When LaTi₂Al₂₀ (Fd3̄m) is calculated with r2SCAN, the mean net atomic charge of La from Bader analysis is 1.13 e, the mean net atomic charge of Ti from Bader analysis is 0.75 e and the mean net atomic charge of Al from Bader analysis is -0.13 e.
When La₂O₂ICl (P4mm) is calculated with r2SCAN, the mean net atomic charge of La from Bader analysis is 2.10 e, the mean net atomic charge of O from Bader analysis is -1.35 e, the mean net atomic charge of I from Bader analysis is -0.71 e and the mean net atomic charge of Cl from Bader analysis is -0.80 e.
We ran r2SCAN on LaNiRhGaP (P4/nmm) and found that its mean net atomic charge of La from Bader analysis is 1.54 e, its mean net atomic charge of Ni from Bader analysis is -0.59 e, its mean net atomic charge of Rh from Bader analysis is -0.27 e, its mean net atomic charge of Ga from Bader analysis is -0.11 e and its mean net atomic charge of P from Bader analysis is -0.57 e.
When Y₃Au₂Al₄ (C2/m) is calculated with r2SCAN, the mean net atomic charge of Y from Bader analysis is 1.65 e, the mean net atomic charge of Au from Bader analysis is -2.66 e and the mean net atomic charge of Al from Bader analysis is 0.09 e.
When Ag₅Fe₂F₁₂ (C2/m) is calculated with r²SCAN+U, the mean net atomic charge of Ag from Bader analysis is 0.90 e, the mean net atomic charge of Fe from Bader analysis is 2.11 e and the mean net atomic charge of F from Bader analysis is -0.73 e.
When PdInGa (Pnma) is calculated with r2SCAN, the mean net atomic charge of Pd from Bader analysis is -0.82 e, the mean net atomic charge of In from Bader analysis is 0.54 e and the mean net atomic charge of Ga from Bader analysis is 0.28 e.
We ran r²SCAN+rVV10 on C₄H₆CoN₁₄ (P1̄) and found that its mean net atomic charge of Co from Bader analysis is 1.38 e, its mean net atomic charge of C from Bader analysis is 0.72 e, its mean net atomic charge of N from Bader analysis is -0.37 e and its mean net atomic charge of H from Bader analysis is 0.14 e.
We ran r2SCAN on Rh3S8 (R-3) and found that its mean net atomic charge of Rh from Bader analysis is 0.54 e and its mean net atomic charge of S from Bader analysis is -0.20 e.
We ran r²SCAN+rVV10 on C7H5Cl2O2Re (P21/m) and found that its mean net atomic charge of Re from Bader analysis is 1.52 e, its mean net atomic charge of H from Bader analysis is 0.16 e, its mean net atomic charge of C from Bader analysis is 0.17 e, its mean net atomic charge of O from Bader analysis is -1.19 e and its mean net atomic charge of Cl from Bader analysis is -0.56 e.
We ran r2SCAN on BaVSeS₂ (Amm2) and found that its mean net atomic charge of Ba from Bader analysis is 1.55 e, its mean net atomic charge of V from Bader analysis is 1.53 e, its mean net atomic charge of Se from Bader analysis is -0.97 e and its mean net atomic charge of S from Bader analysis is -1.06 e.
When NbFeP (Pnma) is calculated with r2SCAN, the mean net atomic charge of Nb from Bader analysis is 1.26 e, the mean net atomic charge of Fe from Bader analysis is -0.04 e and the mean net atomic charge of P from Bader analysis is -1.23 e.
We ran r²SCAN+rVV10 on C₅H₉N₂O₄P (P2₁) and found that its mean net atomic charge of C from Bader analysis is 0.31 e, its mean net atomic charge of H from Bader analysis is 0.37 e, its mean net atomic charge of P from Bader analysis is 3.88 e, its mean net atomic charge of O from Bader analysis is -1.52 e and its mean net atomic charge of N from Bader analysis is -1.36 e.